Calculated properties

CuRbCl2F (I4/mcm, #140) was studied in DFT (r2SCAN), where its magnetization M equals 0.00 μB/atom.